First-principles data

| Crystal | Symmetry | Method | Atomic volume [Å3/atom] |
|---|---|---|---|
| HSi₂O₃F | C2 | r2SCAN | 22.3 |
| CoHfGeTe₂ | P4/nmm | r2SCAN | 24.0 |
| TlCuZrSe₃ | Cmcm | HSE06 | 24.3 |
| Hf₃InH | Pm-3m | PBE | 17.6 |